Simulation summary

1. MnTi2N3 (Cm, monoclinic): r2SCAN meta-GGA (remark: the magnetic order is undecided) net spin moment 0.00 μB per atom
2. Li4GaAl3O8 (P1, triclinic): r2SCAN meta-GGA net spin moment 0.00 μB per atom
3. CdSn27O42 (R3): rev-vdW-DF2 net spin moment 0.00 μB per atom
4. Cu4Te3S (I-42m): r²SCAN+rVV10 net spin moment 0.00 μB per atom
5. NiZr2Te4 (C2/m): r2SCAN meta-GGA (remark: the magnetic order is undecided) net spin moment 0.05 μB per atom
6. BaPt5 (P6/mmm, hexagonal): r2SCAN meta-GGA net spin moment 0.00 μB per atom
7. valentinite (Sb2O3): r2SCAN meta-GGA net spin moment 0.00 μB per atom
8. MgNi26Pd2In8Ga3N8 (Pm): r2SCAN meta-GGA net spin moment 0.00 μB per atom
9. Ta2Mo4C5 (P2/m): r2SCAN meta-GGA net spin moment 0.00 μB per atom
10. CaRu2Ge2 (Fddd, orthorhombic): r2SCAN meta-GGA net spin moment 0.00 μB per atom
11. BiSc3Ti5O16 (C2/m): r2SCAN meta-GGA net spin moment 0.00 μB per atom
12. Hf7O11N2 (P1, triclinic): r²SCAN+rVV10 net spin moment 0.00 μB per atom
13. LiBa4SbTe3 (P3m1): optB86b-vdW net spin moment 0.00 μB per atom
14. Ir6Pd2B8Br3 (P-1, triclinic): r2SCAN meta-GGA net spin moment 0.00 μB per atom
15. Hf4V2O (Fd-3m, cubic): r2SCAN meta-GGA net spin moment 0.00 μB per atom
16. (COS)(CO2)8 (Cm): r²SCAN+D3 net spin moment 0.00 μB per atom
17. BeGa2SnAs4 (I-4): r2SCAN meta-GGA net spin moment 0.00 μB per atom
18. AuInSe2 (R-3m, rhombohedral): HSE06 hybrid DFT net spin moment 0.00 μB per atom
19. Zr3Be2PbSi2Bi (P3m1, trigonal): r2SCAN meta-GGA net spin moment 0.00 μB per atom
20. Pb4BiMg2Nb3O20 (Amm2): r2SCAN meta-GGA net spin moment 0.00 μB per atom
21. MgZnO2 (Fd-3m): r2SCAN meta-GGA net spin moment 0.00 μB per atom
22. Mg47Zn6OsN36 (P-6): r2SCAN meta-GGA net spin moment 0.00 μB per atom
23. NaSr5Ni6Ir2Zn2Si2 (P-3m1, trigonal): r²SCAN+rVV10 net spin moment 0.00 μB per atom
24. MoNiP (P-62m, hexagonal): r2SCAN meta-GGA net spin moment 0.00 μB per atom
25. Al2SiS (I-42d, tetragonal): HSE06 hybrid DFT net spin moment 0.00 μB per atom
26. Nd5CSe4 (C2/m, monoclinic): r2SCAN meta-GGA (remark: 4f moments left out) net spin moment 0.00 μB per atom
27. KSr4P2I3 (P-3m1): r2SCAN meta-GGA net spin moment 0.00 μB per atom
28. Tl2Se (P63/mmc, hexagonal): r²SCAN+rVV10 net spin moment 0.00 μB per atom
29. Al2HfO5 (Cmcm, orthorhombic): r2SCAN meta-GGA net spin moment 0.00 μB per atom
30. YbNiRhAs2 (P4/nmm, tetragonal): r2SCAN meta-GGA net spin moment 0.00 μB per atom
31. W2MoSn (P4/nmm): r2SCAN meta-GGA net spin moment 0.00 μB per atom
32. ScGa(BO3)2 (R-3, rhombohedral): r2SCAN meta-GGA net spin moment 0.00 μB per atom